DFT results

zinc-blende GaAs in F-43m, vacancy of Ga next to interstitial H, charge -1, spin 1/2, about Cs symmetry, nucleus: As with 4 Ga at 2.45 to 2.47 Å, 4.15 Å from the atom with the most spin, mean of 2 alike by r2SCAN on HSE06 geometries (remark: probably depends on the cell's size; the isotropic part lacks core polarization; in a test radical the isotropic part was over 25% off the all-electron value) -> isotropic ⁷⁵As hyperfine coupling a 8.70 MHz, axial ⁷⁵As hyperfine coupling b (A∥ = a + 2b) 9.30 MHz